Within DFT (r2SCAN), monoclinic Rh₂GeSb (space group P2₁/m, no. 11) is found to have a modulus of rigidity of 74.8 GPa, an elastic modulus of 194 GPa, a Poisson's ratio σ of 0.30, a ρ of 9.80 g cm⁻³, a K of 159 GPa and a universal anisotropic index of 0.34. MgZn2-type ZrTc₂ was studied in DFT (r2SCAN), where its modulus of rigidity equals 33.8 GPa, its elastic modulus equals 96.8 GPa, its Poisson's ratio σ equals 0.43, its ρ equals 9.34 g cm⁻³, its K equals 228 GPa and its universal anisotropic index equals 0.51.